derived from HSE06, and from the study of doping limits (r²SCAN+rVV10, against HSE06's band edges) run on SrGaPO (space group R3m) finished: span between the two doping limits = 2.51 eV
r²SCAN run on HgHf2Zr2N3 (space group P6_3/mmc) finished: magnetic moment = 0.0 μB per atom
r²SCAN+U run on CaTi3O5 (space group P2_1/m) finished: calculated band gap = 0.1 eV
r²SCAN+U+rVV10 run on Ca7MnTaW7O32 (space group P1) finished: formation energy = -2.8 eV per atom
r²SCAN+rVV10 run on CsRbHf4Zr4N10 (space group Pmc2_1) finished: volume = 14 Å³ per atom
r²SCAN+U ΔSCF, scaled to measurement run on LaAl(BO3)2 (space group R-3) finished: estimated energy of Ce³⁺'s lowest 4f-5d absorption = 3.95 eV
r²SCAN run on KCuHfS3 (space group Cmcm) finished: density = 4.89 g/cm³, cohesive energy = 4.81 eV/atom
the study of a defect (r²SCAN, against HSE06's band edges) run on RbCuU2V2O12 (space group P2_1/c), point defect N_O finished: defect's formation energy in mid-gap, under the growth that favours it = 3.56 eV
RPBE run on (10-14) Pd2CuAg surface (space group R-3m) finished: adsorption energy of O by RPBE = 1.41 eV, adsorption energy of OH by RPBE = 0.69 eV, adsorption energy of O less that of OH by RPBE = 0.71 eV
HSE run on CaBi4O9 (space group P2/c) finished: calculated least direct gap = 2.38 eV, calculated band gap with spin-orbit coupling = 2.10 eV
r²SCAN+rVV10 run on YAl3Te6 (space group P-31c), (10-11) surface finished: surface energy = 0.4 J/m²
r²SCAN run on Rb2PbW3O12 (space group R32) finished: density = 6.52 g/cm³, energy above competing phases = 20 meV/atom, cohesive energy = 5.60 eV/atom
r²SCAN run on Ni8Zn3Si13 (space group R-3) finished: formation energy = -0.4 eV per atom
HSE run on Mg6GeTe8 (space group Imm2) finished: calculated least direct gap = 0.14 eV
r²SCAN+U run on V5O12 (space group P-1) finished: largest atomic moment = 0.65 μB, magnetisation = 0.00 T, lead of parallel spins over the best other order = -10 meV per magnetic atom
r²SCAN run on Ba2CO4 (space group Pnma) finished: formation energy = -2.5 eV per atom